{"formula": "freestanding Hf0.5Zr0.5O2 membrane with (111) faces and 5 cation layers, derived from the monoclinic P21/c polymorph", "case": "Hf and Zr alternating plane by plane, 4 surface O swapped for 2 F apiece on each side of a cell of area 49 Å²", "xc": "r2SCAN+rVV10", "remark": "not checked against measurements", "mean QTAIM charge of the cations in cation plane 1 from the surface (top and bottom averaged) [e]": 2.75, "mean QTAIM charge of the cations in cation plane 2 from the surface (top and bottom averaged) [e]": 2.66, "mean QTAIM charge of the cations in cation plane 3 from the surface (top and bottom averaged) [e]": 2.66}